{"compound": "Co2 Ga5 Zr4", "space_group": "No. 10", "method": "r²SCAN", "Zr 4d orbital occupancy per atom": 3.1, "centre of gravity of the occupied Zr 4d states with respect to the Fermi energy [eV]": -2.17, "Co 3d orbital occupancy per atom": 7.8, "centre of gravity of the occupied Co 3d states with respect to the Fermi energy [eV]": -2.14, "Ga 4s orbital occupancy per atom": 1.1, "centre of gravity of the occupied Ga 4s states with respect to the Fermi energy [eV]": -6.57}
{"compound": "Au4 Cu4 Ga1", "space_group": "No. 139", "method": "r²SCAN", "unscreened plasma energy of the conduction electrons [eV]": 7.47, "smallest eigenvalue of the unscreened plasma frequency tensor [eV]": 7.36, "plasmonic FOM (−Re ε/Im ε) at 633 nm": 2.0, "solar energy absorption of an opaque layer [%]": 21, "T_vis of a 10 nm film [%]": 42, "energy width ΔE of the hyperbolic window [eV]": 0.00}
{"compound": "K3UGe2O8", "space_group": "P-3m1", "method": "r2SCAN+U shifted to the HSE06 gap", "direct absorption onset at α = 1 μm⁻¹ [eV]": 3.88, "calculated offset of the absorption onset above the band gap [eV]": 0.04, "direct absorption onset at α = 10 μm⁻¹ [eV]": 4.19, "optical absorption coefficient for vertical transitions at a wavelength of 589 nm [per μm]": 0.00, "ideal solar conversion efficiency of a 0.5 micron thick PV cell without phonon-assisted absorption [%]": 0.1}
{"compound": "Cr2 Li3 Mn2 O8", "space_group": "No. 2", "method": "r2SCAN+U", "ΔEf [eV atom⁻¹]": -2.23}
{"compound": "Ca1 In1", "space_group": "No. 65", "method": "r²SCAN", "400–700 nm absorption cross section per volume of a sphere in water in the small-particle limit [μm²/μm³]": 23, "700–1350 nm absorption cross section per volume of a sphere in water in the small-particle limit [μm²/μm³]": 5.7}
{"compound": "RbSb2(PO4)(SO4)2", "space_group": "P-1", "method": "r²SCAN", "ΔEf [eV atom⁻¹]": -1.76}
{"compound": "Ag1 Cd3 F20 Zr3", "space_group": "No. 176", "method": "r2SCAN shifted to the HSE06 gap", "zero-frequency electronic refractive index": 1.63, "clamped-ion dielectric permittivity ε(∞)": 2.66, "RI at 589 nm": 1.76, "long-wavelength Δn": 0.327, "birefringence (λ = 589 nm)": 0.612, "direct absorption onset at α = 1 μm⁻¹ [eV]": 2.85}
{"compound": "K1 S2 Sc1", "space_group": "No. 166", "method": "HSE06", "calculated smallest direct gap [eV]": 3.71, "bandgap calculated with spin–orbit coupling (SOC) [eV]": 2.79}